Simulation summary

crystal & case & method & remark & result \\
\hline
2×1-reconstructed Si(100) slab with both atoms of every dimer singly H-terminated & surface Si atom (bonded to 3 Si, and to Si of the adsorbate; level with the adsorbate-free surface's top heavy atom) beside the adsorbed product of the step Si-H* + SiH2I2 → Si-SiH2I* + HI, coverage 0.85 × 10¹⁴ cm⁻² & PBEsol ΔSCF on r²SCAN+rVV10 geometries & its lab check passed, but had no case like this; the product may have lower forms & Si 2p3/2 XPS peak position on a binding-energy scale zeroed at the adsorbate-free surface's vacuum level and calibrated with one measured line 104.14 eV; Si 2p3/2 CLS relative to the substrate component 0.15 eV \\
amorphous InGaZnO_x (In/Ga/Zn molar ratio 2/1/1) & O atom (bonded to 2 Ga; to 1 In and 2 Ga without the defect; 3.49 Å from the defect) at an O vacancy (charge +2; the missing O was bonded to 1 In and 2 Ga; nearest metals In at 2.1 Å, Ga at 2.6 Å, Ga at 2.7 Å, Zn at 3.2 Å and In at 3.3 Å) & DFT (r2SCAN) & such values missed their lab check; a learned potential made the glass & oxygen-17 quadrupolar coupling C_Q 4.95 MHz; quadrupolar asymmetry 0.68 \\
hydroxylated cubic bixbyite In2O3(111) at a bridging OH coverage of 3.4 per nm² & band of the antisymmetric Hf-Cl stretch of Cl bonded to Hf (mixed with the skeletal bend at In bonded to six O; antisymmetric In-O stretch of OH bonded to three In; the lower in wavenumber of 2 such; one mode per cell) at the reacting site after the step O-H* + HfCl4 → O-HfCl3* + HCl, cell area 1.8 nm² & rev-vdW-DF2 & the product may have lower forms & average bond length for the stretching mode 2.433 Å \\
4H-polytype SiC, (000-1) surface with bilayer steps, remaining dangling bonds terminated by H & reaction SiH2Cl* + H* → SiH2* + HCl(g) (elimination from an adsorbed fragment; the group's Cl leaves with the other site's H, and its Si atom bonds to that site) at an atom of a step's edge and the lower terrace's nearest (Si-SiH2Cl and C-H), 2.62 nm² surface cell & transition-state theory on r²SCAN+rVV10 & not checked against measurements & log10 of the rate coefficient for crossing the barrier, in s⁻¹, at 1100 °C 2.5; log10 of the rate coefficient for crossing the barrier, in s⁻¹, at 1350 °C 4.1; log10 of the rate coefficient for crossing the barrier, in s⁻¹, at 1600 °C 5.4 \\